When ZrCdAl2 in P4/mmm (lattice fixed to that of ZrGaAl2) is calculated with r2SCAN, the bulk modulus B0 is 145 GPa.
We ran SevenNet-l3i5 (machine-learned potential) on VCr2AlB4 in Pmmm and found that its bulk modulus B0 is 247 GPa.